Crystal; Symmetry; System; Theory; Total spin magnetic moment of the cell [μB]; Maximum local spin moment [μB]
SnF4; I4/mmm; In substituting for Sn, 1 in 5; r2SCAN+D3(BJ)-ATM; 1; 0.289